Calculated properties

## freestanding ZrO2 membrane with (111) faces and 6 cation layers, derived from the monoclinic P21/c polymorph, bare, 1 Si_Zr per 49 Å² cell, dopants in the surface cation layer
r²SCAN+rVV10 results
remark: not checked against measurements
solution energy (taking up α-cristobalite and giving off monoclinic ZrO2): 0.409 eV per Si
change on doping in the vacuum-level step (face near the dopants minus far face): 0.33 eV

## free-standing (111) slab of polar orthorhombic (Pca21) Hf0.5Zr0.5O2 with 6 cation layers, polar axis c, Hf and Zr in alternate planes, with 1 × (OH⁻ added on the positive face and H⁺ added on the negative face), doped with 1 Si for Hf per 45 Å² cell, dopants in the middle layers
r²SCAN+rVV10 results
remark: not checked against measurements
solution energy (taking up α-cristobalite and giving off monoclinic HfO2): 2.155 eV per Si